- CoIr2In3 [P-3m1]: PET-OMat-S (machine-learned potential) bulk modulus B_0 152 GPa
- LiAgScAlS4 [I-4]: HSE06 bulk modulus B_0 50 GPa
- PbSi3 [P-4m2]: MACE-MPA-0 (machine-learned potential) bulk modulus B_0 57 GPa
- orthorhombic AlMn3Nb2 [Cmmm]: PET-OMat-S (machine-learned potential) bulk modulus B_0 161 GPa
- rhombohedral S3SeSn5Te [R3m]: SevenNet-l3i5 (machine-learned potential) bulk modulus B_0 36 GPa
- trigonal As2B2GaN [P3m1]: r2SCAN bulk modulus B_0 146 GPa
- rhombohedral C3Mn4O [R-3m]: MACE-MPA-0 (machine-learned potential) bulk modulus B_0 96 GPa
- Pd6AgAl2 [Fmmm]: r2SCAN bulk modulus B_0 164 GPa